DFT results

r²SCAN+rVV10 gives wurtzite AlN co-doped with Be (4.17% of cation sites) and Hf (4.17% of cation sites) (cell and ions relaxed to zero stress, single Al44Be2Hf2N48 SQS cell) (remark: the same calculation in HSE06 missed its lab check) a computed band gap (counting any defect levels) of 4.52 eV. HSE06 on r²SCAN+rVV10 geometries gives wurtzite-type Al0.75Sc0.25N with lanthanum substituted on 12.5% of the cation sites (cell and ions relaxed to zero stress, single Al30Sc12La6N48 SQS cell) (remark: this method missed its lab check) a computed band gap (counting any defect levels) of 3.53 eV. r2SCAN gives monoclinic ZrO2 (P21/c) with uncompensated O vacancies on 3.12% of O sites (Zr32O62 cell, energetically most favorable orientation of this phase when held to the polar phase's (111) plane at 0% equibiaxial strain) (remark: not checked against measurements; the monoclinic phase is strongly distorted) a computed band gap (counting any defect levels) of 1.19 eV. r²SCAN+rVV10 gives rutile TiO2 with 1 Ti replaced by Ta and 1 O by N in a supercell of 8 formula units (lowest-energy arrangement identified, zero stress, space group Cm (No. 8)) (remark: not checked against measurements) a computed band gap of 2.10 eV. r2SCAN gives zinc blende Al0.75Sc0.25N with Be on 18.8% of the cation sites and compensating vacancies on 6.25% of the N sites (stress-free, one quasi-random Al27Sc12Be9N45 cell) (remark: the same calculation in HSE06 missed its lab check) a computed band gap (counting any defect levels) of 1.76 eV. HSE06 on r²SCAN+rVV10 geometries predicts that polar o-ZrO2 with 6.25% of the cations replaced by Ce (unstressed, a single quasi-random Zr30Ce2O64 supercell, uniform P reversal in which polar and spacer layers trade places) has a computed band gap (at the transition state) of 4.14 eV. r2SCAN predicts that P21/c HfO2 co-doped with 6.25% Y on the cation sublattice and 3.12% F on the anion sublattice (cell and ions relaxed to zero stress, single Hf30Y2O62F2 SQS cell) (remark: not checked against measurements) has a computed band gap (counting any defect levels) of 4.68 eV. HSE06 gives Si-doped monoclinic HfO2 (P21/c) with 9.38% of cation sites substituted (cell and ions relaxed to zero stress, single Hf29Si3O64 SQS cell) (remark: not checked against measurements; the monoclinic phase is strongly distorted) a computed band gap (counting any defect levels) of 5.98 eV. HSE06 on r²SCAN+rVV10 geometries gives polar orthorhombic (Pca21) ZrO2 with Lu on 3.12% of the cation sites and Nb on 3.12% of the cation sites (stress-free, one quasi-random Zr30LuNbO64 cell, lowest unconstrained path found for polarization reversal in 32 formula units) a computed band gap (at the transition state) of 4.92 eV. HSE06 on r²SCAN+rVV10 geometries predicts that wurtzite AlN with Cr on 50% of the cation sites (stress-free, one quasi-random Al24Cr24N48 cell) (remark: this method missed its lab check; a structure wasn't relaxed in its final electronic state; an electronic state is unsure; a structure has almost no gap, so the k-mesh may be too coarse) has a computed band gap (counting any defect levels) of 0.46 eV. HSE06 on r²SCAN+rVV10 geometries predicts that polar o-Hf0.5Zr0.5O2 co-doped on the cation sublattice with Y (6.25%) and Ta (6.25%) (zero external stress, single Hf14Zr14Y2Ta2O64 SQS cell, lowest-lying free (unconstrained) switching path found, 32-f.u. cell) has a computed band gap (at the transition state) of 5.52 eV. r2SCAN gives monoclinic (P21/c) Hf0.5Zr0.5O2 with Y on 6.25% of the cation sites and compensating vacancies on 1.56% of the O sites (clamped to the polar phase's (111) plane at +3% biaxial strain, in its own lowest orientation, one quasi-random Hf15Zr15Y2O63 cell) (remark: not checked against measurements) a computed band gap (counting any defect levels) of 4.31 eV. HSE06 on r²SCAN+rVV10 geometries gives ZB GaN containing 25% lutetium (cation basis) (cell and ions relaxed to zero stress, single Ga36Lu12N48 SQS cell) (remark: this method missed its lab check) a computed band gap (counting any defect levels) of 3.19 eV. HSE06 on r²SCAN+rVV10 geometries predicts that a stack of α-In2Se3 (fourfold side down), α-In2Se3 (fourfold side up) and α-In2Se3 (fourfold side down) (bottom to top) in AbBcA BcAaB AbBcA stacking (sites lettered from the bottom, anions in capitals) (remark: not checked against measurements) has a computed band gap of 1.20 eV. LDA gives tetragonal P42/nmc Hf0.5Zr0.5O2 with Cr substituting 18.8% of the cation sites and charge-compensating vacancies on 4.69% of the O sites (cell and ions relaxed to zero stress, single Hf13Zr13Cr6O61 SQS cell) (remark: not checked against measurements; the tetragonal cell is distorted, and is tetragonal only on average) a computed band gap (counting any defect levels) of 0.24 eV. HSE06 on r²SCAN+rVV10 geometries gives wurtzite AlN co-doped with B (16.7% of cation sites) and Y (16.7% of cation sites) (cell and ions relaxed to zero stress, single Al32B8Y8N48 SQS cell) (remark: this method missed its lab check) a computed band gap (counting any defect levels) of 3.48 eV. r²SCAN+rVV10 predicts that rock-salt GaN co-doped with 4.17 at.% Zn and 4.17 at.% Hf (cation basis) (cell and ions relaxed to zero stress, single Ga44Zn2Hf2N48 SQS cell) (remark: the same calculation in HSE06 missed its lab check) has a computed band gap (counting any defect levels) of 1.02 eV. HSE06 gives Y-doped monoclinic HfO2 (P21/c) with 6.25% of cation sites doped, charge-compensating O vacancies on 1.56% of O sites and uncompensated O vacancies on a further 1.56% (cell and ions relaxed to zero stress, single Hf30Y2O62 SQS cell) (remark: not checked against measurements) a computed band gap (counting any defect levels) of 2.52 eV. r²SCAN+rVV10 predicts that antipolar orthorhombic (Pbca) HfO2 with La on 3.12% of the cation sites and F on 1.56% of the anion sites (stress-free, one quasi-random Hf31LaO63F cell) (remark: not checked against measurements) has a computed band gap (counting any defect levels) of 4.72 eV. r2SCAN predicts that antipolar orthorhombic Pbca HfO2 with cation fractions of 3.12% yttrium and 3.12% niobium (cell and ions relaxed to zero stress, single Hf30YNbO64 SQS cell) (remark: not checked against measurements) has a computed band gap (counting any defect levels) of 3.61 eV. HSE06 on r²SCAN+rVV10 geometries predicts that polar orthorhombic (Pca21) ZrO2 with Gd on 6.25% of the cation sites and Nb on 6.25% of the cation sites (stress-free, one quasi-random Zr28Gd2Nb2O64 cell) (remark: not checked against measurements; 4f levels left out) has a computed band gap (counting any defect levels) of 4.68 eV. HSE06 on r²SCAN+rVV10 geometries gives wurtzite AlN co-doped with Mg (25% of cation sites) and Ta (12.5% of cation sites) (film orientation (0001), +1% biaxial strain, Al30Mg12Ta6N48 simulation cell, one quasi-random structure) (remark: this method missed its lab check) a computed band gap (counting any defect levels) of 2.80 eV. HSE06 predicts that wurtzite GaN co-doped with Ca (16.7% of cation sites) and Sn (16.7% of cation sites) (cell and ions relaxed to zero stress, single Ga32Ca8Sn8N48 SQS cell) (remark: this method missed its lab check) has a computed band gap (counting any defect levels) of 1.59 eV. PBEsol predicts that tetragonal P42/nmc HfO2 with Gd substituting 12.5% of the cation sites and charge-compensating vacancies on 3.12% of the O sites (in-plane lattice fixed to the polar phase's (001) plane at 0% biaxial strain, most stable orientation of this phase, one Hf28Gd4O62 special quasirandom structure) (remark: not checked against measurements; the tetragonal cell is distorted, and is tetragonal only on average; 4f levels left out) has a computed band gap (counting any defect levels) of 4.18 eV.